Simulation summary

amorphous Si3N4 film surface with NH2 and NH site densities of 4.3 and 4.3 nm⁻², respectively, MoF6 adsorbed, supercell area of 1.16 nm² by transition-state theory on rev-vdW-DF2//r²SCAN+rVV10 (remark: not checked against measurements; one patch of a glass that a learned potential made; the slab has a lower form) → Arrhenius activation energy of molecular desorption (250 °C) 0.81 eV, log10 of the rate constant of molecular desorption in s⁻¹ (150 °C) 7.8, log10 of the rate constant of molecular desorption in s⁻¹ (250 °C) 9.7, log10 of the rate constant of molecular desorption in s⁻¹ (350 °C) 11.0, log10 of the rate constant of molecular desorption in s⁻¹ (450 °C) 11.8
dried amorphous SiO2, with strained, exposed Si and 1.4 free OH per nm², MoCl5 adsorbed on a full inhibitor layer of butanethiol (bound by BuSH → C4H9S* + H*; 0.7 per nm²), 1.45 nm² cell by transition-state theory on HSE06-D3(BJ)//r²SCAN+rVV10 (remark: not checked against measurements; one patch of a glass that a learned potential made; the slab has a lower form; with estimated vibrations) → Arrhenius activation energy of molecular desorption (400 °C) 0.97 eV, log10 of the rate constant of molecular desorption in s⁻¹ (250 °C) 9.1, log10 of the rate constant of molecular desorption in s⁻¹ (400 °C) 11.2, log10 of the rate constant of molecular desorption in s⁻¹ (550 °C) 12.5
amorphous Al2O3 with 7.2 OH/nm², trichloro(cyclopentadienyl)hafnium adsorbed, supercell area of 1.11 nm² by transition-state theory on r²SCAN+rVV10 (remark: not checked against measurements; includes a surface proton's move; one patch of a glass that a learned potential made; the slab has a lower form) → Arrhenius activation energy of molecular desorption (250 °C) 1.74 eV, log10 of the prefactor of molecular desorption in s⁻¹ (250 °C) 19.0, log10 of the rate constant of molecular desorption in s⁻¹ (150 °C) -1.8, log10 of the rate constant of molecular desorption in s⁻¹ (250 °C) 2.2, log10 of the rate constant of molecular desorption in s⁻¹ (350 °C) 4.9, log10 of the rate constant of molecular desorption in s⁻¹ (450 °C) 6.8
clean W(110), p-toluidine adsorbed, supercell area of 1.13 nm² by transition-state theory on rev-vdW-DF2//r²SCAN+rVV10 (remark: this method missed its lab check on desorption) → Arrhenius activation energy of molecular desorption (250 °C) 3.31 eV, log10 of the rate constant of molecular desorption in s⁻¹ (150 °C) -19.1, log10 of the rate constant of molecular desorption in s⁻¹ (250 °C) -11.5, log10 of the rate constant of molecular desorption in s⁻¹ (350 °C) -6.4, log10 of the rate constant of molecular desorption in s⁻¹ (450 °C) -2.8
bare Ru(0001), pentakis(dimethylamido)tantalum adsorbed, 1.01 nm² cell by transition-state theory on rev-vdW-DF2//r²SCAN+rVV10 (remark: this method missed its lab check on desorption) → Arrhenius activation energy of molecular desorption (250 °C) 1.70 eV, log10 of the rate constant of molecular desorption in s⁻¹ (150 °C) 2.9, log10 of the rate constant of molecular desorption in s⁻¹ (250 °C) 6.8, log10 of the rate constant of molecular desorption in s⁻¹ (350 °C) 9.4, log10 of the rate constant of molecular desorption in s⁻¹ (450 °C) 11.2